DFT results

an adsorbed C monomer on clean α-Al2O3(0001) was studied in rev-vdW-DF2 (remark: the same calculation in r2SCAN+rVV10 missed its lab check on barriers), where its hopping diffusion barrier in the easiest direction equals 1.154 eV. a single Cu adatom on the W_0.75Ru_0.25 top layer of W(110) was studied in RPBE (remark: not checked against measurements; the added element's arrangement is assumed), where its hopping diffusion barrier in the easiest direction equals 0.261 eV. a lone Cu adatom on Cu(111) strained biaxially by +3% was studied in r2SCAN+rVV10 (remark: not checked against measurements), where its hopping diffusion barrier in the easiest direction equals 0.065 eV. a single P atom adsorbed on clean TiN(100) was studied in rev-vdW-DF2 (remark: the same calculation in r2SCAN+rVV10 missed its lab check on barriers), where its hopping diffusion barrier in the easiest direction equals 1.357 eV. a Ru adatom on Os(0001) was studied in PBEsol (remark: the same calculation in r2SCAN+rVV10 missed its lab check on barriers; functionals disagree on its spin), where its hopping diffusion barrier in the easiest direction equals 0.658 eV. a single Ru adatom on Mo(110) with Co in a quarter of its top layer was studied in RPBE (remark: not checked against measurements; the added element's arrangement is assumed), where its hopping diffusion barrier in the easiest direction equals 0.681 eV and its barrier for exchange with a surface atom equals 1.070 eV. a single Cu adatom on the Co_0.75Pd_0.25 top layer of Co(0001) was studied in RPBE (remark: not checked against measurements; the added element's arrangement is assumed), where its hopping diffusion barrier in the easiest direction equals 0.277 eV. Within RPBE, a single Ir adatom on Rh(111) under 1.5% of biaxial compression (remark: not checked against measurements; functionals disagree on its spin) is found to have a hopping diffusion barrier in the easiest direction of 0.193 eV. Within RPBE, a single Co adatom on Ru(0001) with Al in a quarter of its top layer (remark: not checked against measurements; the added element's arrangement is assumed) is found to have a hopping diffusion barrier in the easiest direction of 0.502 eV. Within RPBE, a single Co adatom on Pd(100) (remark: the same calculation in r2SCAN+rVV10 missed its lab check on barriers; the slab's magnetism may be an artefact) is found to have a hopping diffusion barrier in the easiest direction of 0.925 eV and a barrier for exchange with a surface atom of 0.524 eV. a single Ag adatom on bare θ-TaN(0001), ending in Ta was studied in r2SCAN+rVV10 (remark: this method missed its lab check on barriers; the slab's magnetism may be an artefact), where its hopping diffusion barrier in the easiest direction equals 0.152 eV. a single Ru adatom on the Ta_0.75Sn_0.25 top layer of Ta(110) was studied in r2SCAN+rVV10 (remark: not checked against measurements; probably depends on the cell's size; the added element's arrangement is assumed), where its hopping diffusion barrier in the easiest direction equals 1.543 eV. Within r2SCAN+rVV10, a single Al atom adsorbed on clean RuAl(110) (remark: this method missed its lab check on barriers; the program warned about an electronic state; the slab's magnetism may be an artefact) is found to have a hopping diffusion barrier in the easiest direction of 0.852 eV and a hopping diffusion barrier in the second easiest direction of 1.048 eV. Within RPBE, an isolated Ta adatom on clean β-Mo2N(001) (remark: the same calculation in r2SCAN+rVV10 missed its lab check on barriers; the adatom is metastable, as it's lower once it enters or rearranges the surface) is found to have a hopping diffusion barrier in the easiest direction of 0.897 eV. a single Au adatom on monolayer MoS2 was studied in rev-vdW-DF2 (remark: the same calculation in r2SCAN+rVV10 missed its lab check on barriers), where its hopping diffusion barrier in the easiest direction equals 0.047 eV. a single Mo atom adsorbed on the bare (001) surface of W2N in the tetragonal β-Mo2N structure was studied in r2SCAN+rVV10 (remark: this method missed its lab check on barriers; the adatom is metastable, as it's lower once it enters or rearranges the surface; the slab's magnetism may be an artefact; the surface is metastable, as it has a lower form), where its hopping diffusion barrier in the easiest direction equals 0.968 eV. Within r2SCAN+rVV10, a single Ir atom adsorbed on clean TaC(100) (remark: this method missed its lab check on barriers) is found to have a hopping diffusion barrier in the easiest direction of 0.565 eV. Within HSE06//r2SCAN+rVV10, a single Si adatom on Si(111), with one H on each top Si atom (remark: the same calculation in r2SCAN+rVV10 missed its lab check on barriers; it has partly or wholly broken a bond of the surface) is found to have a hopping diffusion barrier in the easiest direction of 1.294 eV. a single Al adatom on Al(110) was studied in RPBE (remark: the same calculation in r2SCAN+rVV10 missed its lab check on barriers), where its hopping diffusion barrier in the easiest direction equals 0.554 eV, its hopping diffusion barrier in the second easiest direction equals 0.799 eV and its barrier for exchange with a surface atom equals 0.529 eV. a lone gold adatom on the graphene surface was studied in rev-vdW-DF2 (remark: the same calculation in r2SCAN+rVV10 missed its lab check on barriers), where its hopping diffusion barrier in the easiest direction equals 0.033 eV.